Calculated properties

We ran ωB97X-D3(BJ) on the gas-phase reaction WF6 + SiH(OSiH3)3 → W(Si(OSiH3)3)F5 + HF (second reactant: a molecular model of a hydride; surface modeled: silica) and found that its molar reaction entropy ΔrS at T = 298 K and p = 1 bar is -13.8 J/(mol K) and its ZPE contribution to the enthalpy of reaction is -1.8 kJ mol⁻¹. We ran ωB97X-D3(BJ) on gaseous OSiMe3 (name: trimethylsiloxyl radical) and found that its Hirshfeld spin population ρ_spin(Si) is 0.05 and its Hirshfeld spin population ρ_spin(O) is 0.87. When the gas-phase formation of Nb(SiH3)F4 and HF from NbF5 and SiH4 by silylation is calculated with PBE0-D3(BJ)//ωB97X-D3(BJ) (remark: not checked against measurements), the activation enthalpy ΔH‡ at 298 K for the singlet pathway from isolated reactants is 155.3 kJ mol⁻¹. We ran r2SCAN on r2SCAN+rVV10 geometries on a C atom (bonded to 2 H, C and Zn, and to Zn of the surface) of intact adsorbed ZnEt2 on clean amorphous InGaZnO4 surface (0.86 nm⁻² coverage) (remark: one small patch, and a learned potential made the glass; at best metastable, as a reacted form is lower) and found that its ground-state Bader charge of C is -0.46 e, its Bader charge on C in the core-hole state, including the charge of the hole is -1.21 e and its adsorbate Bader electron gain in the core-hole state (overstates charge transfer) is 0.29. We ran HSE06-D3(BJ)//r2SCAN+rVV10 on the reaction NH3(g) + CH3* → NH2* + CH4(g) (exchange with a surface group; the molecule's H atom bonds to the surface group's C atom, and the rest of the molecule stays on the surface) at a surface Ga atom on (0001)-oriented GaN with an otherwise H-terminated surface and one In in place of the nearest top atom of the same kind that is not bound to the reacting site (0.75 ML H coverage, H on an adjacent Ga, 1.05 nm² surface cell) (remark: not checked against measurements; includes a rearrangement after desorption) and found that its desorption energy of the gas-phase product is -0.10 eV. When MoO2Cl2 adsorbed on a full inhibitor layer of bis(dimethylamino)dimethylsilane (bound by SiMe2(NMe2)2 + H* → SiC4H12N* + C2H7N; 1.8 per nm²), less one molecule per cell, on amorphous Al2O3 with 7.2 OH per 100 Å² of surface (lateral cell area 1.11 nm², under 10 Pa of gas) is calculated with transition-state theory on r2SCAN+rVV10 (remark: not checked against measurements; one patch of a glass that a learned potential made; the slab has a lower form; with estimated vibrations), the log10 of the equilibrium fractional coverage by the intact molecule at 400 °C, ignoring reactions is -2.9. We ran DFT (PBEsol) on the band of the Hf-O stretch of OH bonded to Hf (one mode per cell) at the reacting site after the step O-H* + HfI4 → O-HfI3* + HI on hydroxylated monoclinic HfO2(-111), with 2.3 terminal OH and 2.3 bridging OH per nm² (1.3 nm² cell) (remark: not checked against measurements; the product may have lower forms) and found that its surface-normal component of the infrared intensity per cell is 8.1 km/mol. When the Cu + Ir system (two neutral atoms in free space) (unrestricted formalism, lowest electronic state obtained) is calculated with scalar-relativistic LDA (remark: unlike r2SCAN's), the net number of unpaired spins at a separation of 1.6 Å is 0.00. We ran RPBE on Pb at the Σ5 symmetric tilt grain boundary on the (310) plane with [001] tilt axis in fcc Cu (one solute per 0.81 nm² of boundary area) (remark: the same calculation in r2SCAN missed its lab check) and found that its impurity segregation energy from substitutional solution in bulk copper, energetically most favourable site (negative if bound) is -1.22 eV. When the gas-phase reaction Si(NMe2)3(hmds) → Si(NMe2)3 + hmds (hmds: bis(trimethylsilyl)amido) is calculated with PBE0-D3(BJ) (remark: not checked against measurements), the BDE at 298 K is 456.0 kJ mol⁻¹ and the ΔS of reaction at T = 298 K and p = 1 bar is 271 J/(mol K). When the gas-phase reaction Al(C2H5)2(dmap) → AlH(C2H5)(dmap) + C2H4 (dmap: 1-dimethylamino-2-propoxide) is calculated with ωB97M-V//PBE0-D3(BJ) (remark: this method missed its lab check), the ΔrH(298 K) is 119.6 kJ mol⁻¹. When CoSi2 (space group Fm-3m, cubic) (fluorite structure, [111] tension superimposed on a constant hydrostatic tension of 2 GPa, other stress components relaxed, stress and strain relative to the hydrostatic state) is calculated with DFT (r2SCAN) (remark: the structure may change to another form before the highest stress), the relative change in volume ΔV/V0 under 9.4% tensile strain is 3.3 %, the relative change in volume ΔV/V0 under 10% tensile strain is 3.5 %, the relative change in volume ΔV/V0 under 12.5% tensile strain is 4.8 %, the relative change in volume ΔV/V0 under 15% tensile strain is 6.3 %, the relative change in volume ΔV/V0 under 17.5% tensile strain is 7.8 % and the relative change in volume ΔV/V0 under 20% tensile strain is 9.3 %. We ran HSE06 (partly with r2SCAN force constants) + T-matrix and Boltzmann transport on F at the P position in zinc-blende InP (space group F-43m, cubic) (zero net charge, vacancy-interstitial-type complex with fluorine off-center, concentration 1x10^20 cm^-3) (remark: the same calculation in r2SCAN missed its lab check; rough, as an atom is too loosely held to be harmonic) and found that its loss of lattice thermal conductivity (LTC) at 300 K is 76 % and its thermal resistivity increment ΔW (300 K) is 45 m K/kW. We ran ωB97M-V//ωB97X-D3(BJ) on the gas-phase dissociative electron attachment e⁻ + Si(OtBu) → Si⁻ + OtBu (remark: not checked against measurements) and found that its thermochemical onset at 0 K is 3.34 eV. We ran hybrid DFT (HSE06) on the complex formed by a substitutional Ga impurity and the C interstitial in c-Si (overall spin moment 0 μB when the defect charge is +1, 1 μB when it is 0, metastable arrangement when it is 0) (remark: it has rearranged away from the named sites; other motions may carry the capture; one vibration describes it poorly; from an extrapolated curve; such barriers missed their lab check, and real ones can be far lower) and found that its non-radiative hole-capture barrier by Marcus theory, starting from charge state 0 is 0.15 eV. We ran DFT (r2SCAN) on sphalerite-structure Al0.75Sc0.25N:Lu (8.33 at.% of cations) (fully relaxed, single Al32Sc12Lu4N48 SQS) (remark: not checked against measurements) and found that its lattice parameter a is 4.556 angstrom. We ran CCSD(T)//ωB97X-D3(BJ) on gas-phase negative ion formation via e⁻ + VS2 → VS⁻ + S (remark: not checked against measurements; some of this molecule's thresholds have a large triples correction; spin-contaminated; a ground state's spin is unsure) and found that its thermochemical onset at 0 K is 3.06 eV. When CH3CNHCH3(a) → CH3CNHCH2(a) + H(a) on the Ir(111) facet is calculated with r2SCAN+rVV10//rev-vdW-DF2 (remark: not checked against measurements), the energy of reaction with all species adsorbed separately is -0.19 eV. When the gas-phase dissociative electron attachment e⁻ + Fe(CO)4(CNMe) → Fe(CO)4⁻ + CNMe (CNMe: methyl isocyanide) is calculated with PBE0-D3(BJ)//ωB97X-D3(BJ) (remark: not checked against measurements; the double hybrid and the other functionals disagree), the thermochemical onset at 0 K is -0.38 eV. When the reaction Rh(cyclo[CH2CH2CHCHCH2CHCHCH])(EtCp)* → Rh(EtCp)* + cyclo[CH2CH2CHCHCH2CHCHCH]* on Rh(111) is calculated with r2SCAN+rVV10//rev-vdW-DF2 (remark: this method puts whole depositions too far uphill; the slab's lower magnetic state isn't used), the energy of reaction with all species adsorbed separately is -0.23 eV. When an Al vacancy defect in CuAl2 (space group I4/mcm, tetragonal) is calculated with PBEsol + dilute-defect thermodynamics (remark: the same calculation in r2SCAN missed its lab check on diffusion in compounds), the effective defect formation energy E_f,eff from the local Arrhenius slope of concentration at 300 °C, stoichiometric compound is 1.35 eV, the effective formation energy at 300 °C with 0.2 at.% excess Al is 1.58 eV and the effective formation energy at 300 °C with 0.2 at.% excess Cu is 1.12 eV. When the reaction CpH* → (Cp)* + H* on Si-terminated ZrSi2(021) (axes c < a < b) is calculated with r2SCAN+rVV10//rev-vdW-DF2 (remark: not checked against measurements), the energy of reaction with all species adsorbed separately is 0.00 eV. We ran HSE06 on r2SCAN geometries on an O atom (bonded to 2 In and 1 Zn; 3.16 Å from the defect) at interstitial H (charge +1; as a hydroxyl; nearest metals In at 2.4 Å, In at 2.5 Å, In at 2.6 Å, Ga at 3.1 Å and In at 3.1 Å) in amorphous In-Ga-Zn oxide (In:Ga:Zn = 3:1:1) (remark: such values missed their lab check; a learned potential made the glass) and found that its ¹⁷O NMR quadrupolar coupling parameter C_Q is 4.44 MHz. When a neutral P atom interacting with a second neutral P atom in vacuum (state: lowest found, ratio: interaction energy / unscreened nuclear repulsion energy) is calculated with scalar-relativistic r2SCAN (remark: not checked against measurements), the φ(r = 1.5 Å) is 0.000224, the φ(r = 1.6 Å) is -0.00118 and the φ(r = 1.8 Å) is -0.00262.